Computed values

formula	space group	method	remark	result
BaPbHf2O6	Imm2	MS-B86bl	doubtful	directionally averaged hole effective mass (harmonic mean) 1.189 mₑ
BeCaSnSiP4	I-4	r²SCAN	doubtful	directionally averaged hole effective mass (harmonic mean) 0.587 mₑ
MgZnCd2S2Se2	Pm	r2SCAN+rVV10	-	directionally averaged hole effective mass (harmonic mean) 0.391 mₑ; E_mix (ref. MgCd3S2Se2 and MgZn3S2Se2, both Pm) 13.49 meV per atom
MgCu2GeTe4	I-42m	MS2	-	directionally averaged hole effective mass (harmonic mean) 0.152 mₑ
Rb2RuO2Cl4	I4/mmm	TASK	-	directionally averaged hole effective mass (harmonic mean) 3.285 mₑ
LiZn2AlSe4	I-4	r2SCAN+D3(BJ)	-	directionally averaged hole effective mass (harmonic mean) 0.442 mₑ
Pb2HfTiO6	Imm2	r²SCAN	-	directionally averaged hole effective mass (harmonic mean) 1.221 mₑ; Hill-averaged shear modulus G_H 53.02 GPa; VRH Young's modulus 138.7 GPa; Hill-averaged Poisson ratio 0.308; speed of sound (longitudinal, polycrystalline) 4.703 km/s
TaRhGe	F-43m	MS-PBEl	doubtful	directionally averaged hole effective mass (harmonic mean) 0.889 mₑ